{"compound": "MoCo2B4", "system": "film with its surfaces parallel to the (001) planes, about 12 Å thick, with Ru for the outermost Co", "method": "DFT-PBEsol", "WF [eV]": 5.13}
{"compound": "Pb2SnSeTe2", "space_group": "Cm", "method": "DFT-PBEsol", "E_form [eV per atom]": -0.38}